DFT results

one additional C atom incorporated in an amorphous Ta36Si14N50 matrix, no ZPVE, mean of per-cell values / RPBE on rescaled r2SCAN geometries (remark: not checked against measurements; the glass itself settled at a site, which makes this unsure; for H in metallic glasses such barriers are mostly above the measured ones; a learned potential made the glass) / E_a,diff 2.63 eV
one additional H atom incorporated in an amorphous Ni50Zr50 matrix, no ZPVE, mean of per-cell values / RPBE on rescaled r2SCAN geometries (remark: the same calculation in r2SCAN missed its lab check on diffusion barriers; the glass itself settled at a site, which makes this unsure; for H in metallic glasses such barriers are mostly above the measured ones; a learned potential made the glass) / E_a,diff 0.66 eV